r²SCAN molecular dynamics gives one impact of a neutral 25 eV Ar atom on initially clean W(110) carrying 14.2 F per square nanometre (incident along the normal, on a line that passes 1.68 Å from F 1.6 Å above the top and 1.37 Å from F 1.3 Å above the top, slab at 0 K) (remark: one trajectory, not a mean) a final kinetic energy of the remaining atoms after 537 fs of 5.17 eV, a final ΔE_pot (t = 537 fs) of 6.71 eV and an energy lost to the surrounding solid (modeled as damping) by the end of the simulation at 537 fs of 7.88 eV.
r²SCAN molecular dynamics gives one impact of a neutral 5 eV H atom on bare Si0.5Ge0.5(100), with buckled dimers (p(2×2)) (incident along the normal, on a line that passes 0.80 Å from Ge at the top and 1.81 Å from Ge 1.5 Å below the top, slab at 0 K) (remark: the error in the total energy is over a tenth of the energy lost; one trajectory, not a mean) a final kinetic energy of the remaining atoms after 98 fs of 0.10 eV, a final ΔE_pot (t = 98 fs) of 0.17 eV and an energy lost to the surrounding solid (modeled as damping) by the end of the simulation at 98 fs of 0.01 eV.